DFT results

| crystal | symmetry | system | functional | remark | result |
|---|---|---|---|---|---|
| Li2AgSn | #216 | - | r²SCAN | - | formation enthalpy -0.37 eV per atom |
| CoNiPt2 | #123 | - | r²SCAN | - | shear modulus G 105 GPa; Young's modulus of elasticity 272 GPa |
| thortveitite-type cadmium pyrovanadate | - | (110)-oriented surface | the study of adsorption in HSE06+D4 (starting from r2SCAN's structures) | - | adsorption energy ΔE_H calculated with HSE06+D4 -0.35 eV |
| GaGeSe | #166 | - | r2SCAN+rVV10 | - | net magnetic moment μ 0.00 μB per atom |
| monoclinic LaTaO4 | P21/c | - | HSE06 | - | minimum direct CB1–CB2 splitting near the CBM (HSE06, up to 5 eV) 0.00 eV |
| Ca3Pt2Ga | #227 | - | r²SCAN | - | net magnetic moment μ 0.09 μB per atom |
| MgXe7I8F56 | #12 | - | r2SCAN+rVV10 | - | cell volume per atom 16.1 Å^3/atom |
| rhombohedral bismuth(III) telluride | #166 | scheme: MBD-FI, parts: layers | HSE06 without dispersion (on r2SCAN+rVV10's structures) | - | exfoliation energy (HSE06, no vdW correction) 1.6 meV/Å² |
| FePt3Be2 | #123 | - | r²SCAN | - | K_0 224 GPa |
| BiInO2 | #194 | (21-30)-oriented surface | r2SCAN+rVV10 | - | work function 3.82 eV |
| TbZnPO | R-3m | - | HSE06+D3 | 4f moments left out | net magnetic moment μ 0.00 μB per atom |
| Tm2Ti2O7 (thulium dititanate) | #227 | - | r²SCAN | - | cell volume per atom 11.3 Å^3/atom |
| Cu3NiO6 | Cmmm | - | r²SCAN | - | formation enthalpy -0.64 eV per atom |
| Ca2Pd3AuSi4 | #115 | (101)-oriented surface | r²SCAN | - | surface formation energy 1.17 J/m² |
| Ca2Cu2Ag | Cmmm | - | r²SCAN | - | net magnetic moment μ 0.00 μB per atom |
| perovskite YGaO3 | - | (120)-oriented surface | r²SCAN | - | surface formation energy 1.54 J/m² |